First-principles data

[r2SCAN+rVV10] a-HfO2 slab with 6.7 surface OH per nm², MoO2Br2 adsorbed, slab cell with a surface area of 1.19 nm² (remark: not checked against measurements; one patch of a glass that a learned potential made): molecular adsorption energy (negative if bound) = -2.01 eV
[ωB97M-V//r2SCAN+rVV10] a-Al2O3 slab with 7.2 surface OH per nm², HfCl4 adsorbed on a full inhibitor layer of bis(dimethylamino)dimethylsilane (bound by SiMe2(NMe2)2 + H* → SiC4H12N* + C2H7N; 1.8 per nm²), less one molecule per cell,, slab cell with a surface area of 1.11 nm² (remark: not checked against measurements; includes a rearrangement of the surface; one patch of a glass that a learned potential made; the slab has a lower form): molecular adsorption energy (negative if bound) = -2.90 eV
[optB88-vdW//r2SCAN+rVV10] a-TiO2 slab with 4.1 surface OH per nm², MoO2Cl2 adsorbed on a full inhibitor layer of 3-hexyne (bound by hexyne + H* → C6H11*; 2.7 per nm²), slab cell with a surface area of 1.46 nm² (remark: not checked against measurements; one patch of a glass that a learned potential made): molecular adsorption energy (negative if bound) = -0.69 eV
[rev-vdW-DF2//r2SCAN+rVV10] bare W(110), TaCl5 adsorbed on a full inhibitor layer of (dimethylamino)trimethylsilane (bound by SiMe3(NMe2) → SiC5H14N* + ½ H2; 2.0 per nm²), 1.48 nm² cell (remark: not checked against measurements; it binds more strongly between the inhibitors): molecular adsorption energy (negative if bound) = -0.59 eV
[r2SCAN+rVV10] clean (100)-oriented TiN surface, tetrakis(dimethylamido)zirconium adsorbed on a full inhibitor layer of butanethiol (bound by BuSH → C4H9S* + ½ H2; 5.6 per nm²), slab cell with a surface area of 1.78 nm² (remark: not checked against measurements; the reference layer relaxed to a lower form): molecular adsorption energy (negative if bound) = -0.56 eV
[ωB97M-V//r2SCAN+rVV10] methylated a-SiO2 representing SiOCH, with surface densities of 2.8 nm⁻² for Si-CH3 and 1.4 nm⁻² for OH, Si3H8 adsorbed, slab cell with a surface area of 1.45 nm² (remark: not checked against measurements; one patch of a glass that a learned potential made; the slab may have a lower form): molecular adsorption energy (negative if bound) = -0.57 eV
[r2SCAN+rVV10] amorphous Si3N4 with 4.3×10¹⁴ cm⁻² NH2 and 4.3×10¹⁴ cm⁻² NH, MoO2Cl2 adsorbed on a full inhibitor layer of butanoic acid (bound by nPrCOOH + NH2* → C4H7O2* + NH3; 4.3 per nm²), slab cell with a surface area of 1.16 nm² (remark: not checked against measurements; one patch of a glass that a learned potential made; the slab has a lower form): molecular adsorption energy (negative if bound) = -0.97 eV
[ωB97M-V//r2SCAN+rVV10] amorphous MoO3 with 4.1 OH/nm² (model of the native oxide on Mo), MoOCl4 adsorbed, slab cell with a surface area of 1.46 nm² (remark: not checked against measurements; one patch of a glass that a learned potential made): molecular adsorption energy (negative if bound) = -0.88 eV
[r2SCAN+rVV10] bare Cu(111), tricarbonyl(trimethylenemethane)ruthenium adsorbed on a full inhibitor layer of 2,2,6,6-tetramethyl-3,5-heptanedione (enol) (bound by Hthd → C11H19O2* + ½ H2; 1.3 per nm²), 1.48 nm² cell (remark: not checked against measurements; the inhibitors move aside, over an unknown barrier): molecular adsorption energy (negative if bound) = -0.69 eV
[optB88-vdW//r2SCAN+rVV10] bare Mo(110), MoCl5 adsorbed on a full inhibitor layer of phenol (bound by phenol → C6H5O* + ½ H2; 2.6 per nm²), less one molecule per cell,, 1.54 nm² cell (remark: not checked against measurements): molecular adsorption energy (negative if bound) = -5.66 eV
[rev-vdW-DF2//r2SCAN+rVV10] pristine Ru(0001), (1-ethyl-1,4-cyclohexadiene)(ethylbenzene)ruthenium adsorbed on a full inhibitor layer of acetic acid (bound by AcOH → C2H3O2* + ½ H2; 7.6 per nm²), slab cell with a surface area of 1.57 nm² (remark: not checked against measurements): molecular adsorption energy (negative if bound) = -0.45 eV
[r2SCAN+rVV10] a-Ta2O5 slab with 4.7 surface OH per nm², bis(ethylcyclopentadienyl)ruthenium adsorbed, slab cell with a surface area of 1.27 nm² (remark: not checked against measurements; one patch of a glass that a learned potential made; the slab has a lower form): molecular adsorption energy (negative if bound) = -1.41 eV
[HSE06-D3(BJ)//r2SCAN+rVV10] a-WO3 surface (4.1 OH nm⁻²) representing the native oxide of tungsten, (benzene)(1,3-cyclohexadiene)ruthenium adsorbed, slab cell with a surface area of 1.46 nm² (remark: not checked against measurements; one patch of a glass that a learned potential made): molecular adsorption energy (negative if bound) = -0.92 eV
[ωB97M-V//r2SCAN+rVV10] 2×1 reconstruction of the Si0.5Ge0.5 (100) surface terminated with one chlorine per dimerized atom, methylsilane adsorbed, slab cell with a surface area of 1.22 nm² (remark: not checked against measurements; one random arrangement of the alloy): molecular adsorption energy (negative if bound) = -0.22 eV
[ωB97M-V//r2SCAN+rVV10] hydroxylated (-111) surface of monoclinic ZrO2, with 4.5 bridging OH groups per nm², H2 adsorbed on a full inhibitor layer of butylphosphonic acid (bound by BuPO3H2 + OH* → PC4H10O3* + H2O; 4.5 per nm²), slab cell with a surface area of 1.33 nm² (remark: r2SCAN+rVV10 missed its lab check on layers' densities and losses; the reference surface relaxed to a lower form): molecular adsorption energy (negative if bound) = -0.08 eV